Calculated properties

1. titanium monosilicide (TiSi) (space group No. 62), one N atom captured by the Si monovacancy, relative to the defect-free crystal, N adjacent to 5 Ti, NH₃ as N source and H₂ as by-product, pure Si as reservoir for the removed Si: r²SCAN+rVV10 on rescaled r²SCAN geometries (remark: not checked against measurements) solution energy (without zero-point energy) 1.64 eV, solution energy (with zero-point energy from r2SCAN) 1.20 eV
2. Si₃₂C₁₆O₄₈H₃₂ supercell representing OSG (SiCOH) with one CH₂ bridge per three oxygen bridges, one NO molecule, lowest-energy solute site in one amorphous cell, centred 2.59 Å from the nearest atom of the solute-free host, minimum solute–host separation r(O–H) = 2.57 Å: rev-vdW-DF2 on r²SCAN+rVV10 geometries (remark: not checked against measurements; the glass is a bond-switching model; the search can miss sites where the gas takes an electron or reacts; a lower site may be missing) solution energy (from the free gas, negative if bound) -0.29 eV
3. excess Sn atom in non-crystalline W₂C, geometry-optimized from the largest cavities, site average: PBEsol on r²SCAN geometries (remark: not checked against measurements; a learned potential made the glass) solution energy (against bulk Sn) 2.10 eV
4. NiAl (space group Pm-3m), In on Ni's site, rich limits set by the pure elements or spontaneous vacancies, ignoring other compounds: r²SCAN (remark: not checked against measurements) solution energy (Ni-rich, In from bulk In) 3.23 eV, solution energy (Al-rich, In from bulk In) 2.18 eV
5. SiO₂ (amorphous, Si:OH = 6:1, model formula Si₃₆O₇₅H₆), one triplet O2 molecule, lowest-energy solute site in one amorphous cell, centred 3.07 Å from the nearest atom of the solute-free host, minimum solute–host separation r(O–H) = 2.84 Å: PBE0-D3(BJ) on r²SCAN+rVV10 geometries (remark: not checked against measurements; the glass is a bond-switching model; the search can miss sites where the gas takes an electron or reacts) solution energy (from the free gas, negative if bound) -0.20 eV
6. excess Li atom in non-crystalline Si₂N₂O, charge state q = +1, electron chemical potential at midgap, average over the cells' most stable sites: HSE06 on r²SCAN geometries (remark: not checked against measurements; a learned potential made the glass; the guest binds to a flaw of the glass in some cells) solution energy (against a free Li atom) -3.16 eV
7. tungsten mononitride (WN) (space group No. 221), one F atom captured by the W monovacancy, F coordinated to 3 W, host N in off-lattice positions, vacancy formation energy included, F referenced to F₂ gas and removed W to elemental W: r²SCAN (remark: not checked against measurements) solution energy (without zero-point energy) -0.45 eV, solution energy (with zero-point energy) -0.43 eV
8. additional Ga atom in organosilicate glass (SiCOH) with a 25% fraction of CH₂ bridging groups, charge state q = +3, electron chemical potential at midgap, average over the cells' most stable sites: DD-PBE0 on r²SCAN geometries (remark: not checked against measurements; the glass is a bond-switching model) solution energy (against a free Ga atom) 4.02 eV
9. extra Ru atom in OSG (SiCOH) with a CH3:Si ratio of 1:3, charge state 0, averaged over the lowest-energy site in each cell: r²SCAN+rVV10 on r²SCAN geometries (remark: not checked against measurements; the glass is a bond-switching model) solution energy (against bulk Ru) 4.30 eV, solution energy (against a free Ru atom) -2.37 eV
10. SiOCN (amorphous, 11 at% H, model formula Si₄₀O₄₀N₁₈C₁₀H₁₄), one NH3 molecule, lowest-energy solute site in one amorphous cell, centred 2.4 Å from the nearest atom of the solute-free host, minimum solute–host separation r(H–O) = 2.04 Å: rev-vdW-DF2 on r²SCAN+rVV10 geometries (remark: not checked against measurements; the glass is a bond-switching model) solution energy (from the free gas, negative if bound) -0.77 eV
11. NiSi (space group Pnma), Pt on Si's site: optB86b-vdW on r²SCAN geometries (remark: not checked against measurements; may not be converged with the cell's size) solution energy (against bulk Pt and bulk Si) 1.19 eV
12. excess Al atom in non-crystalline Na₂Si₂O₅, charge state q = +1, electron chemical potential at midgap, average over the cells' most stable sites: HSE06 on r²SCAN geometries (remark: not checked against measurements; a learned potential made the glass; charge or spin leaves the guest in some cells; an electronic state is unsure) solution energy (against a free Al atom) -4.70 eV
13. excess Ru atom in non-crystalline LaAlO₃, charge state q = +2, electron chemical potential at midgap, average over the cells' most stable sites: DD-PBE0 on r²SCAN geometries (remark: not checked against measurements; a learned potential made the glass) solution energy (against a free Ru atom) -3.32 eV
14. amorphous SiBCN with 8% H and one added In atom, charge state q = +3, electron chemical potential at midgap, average over the cells' most stable sites: r²SCAN (remark: not checked against measurements; the glass is a bond-switching model; the guest binds to a flaw of the glass in some cells; the glass settled further in some cells) solution energy (against bulk In) 2.51 eV, solution energy (against a free In atom) 0.11 eV
15. dimolybdenum nitride (Mo₂N) (space group No. 141), Coᵢ defect: r²SCAN (remark: not checked against measurements; the host's order may not be its lowest; the perfect host can distort, which makes this less sure; a lower, rearranged form of the interstitial may be missing) solution energy (against bulk Co) 2.79 eV
16. hafnium(III) nitride (HfN) (space group No. 225), Niᵢ defect: RPBE on r²SCAN geometries (remark: not checked against measurements; it pushes an atom of N off its site) solution energy (against bulk Ni) 5.84 eV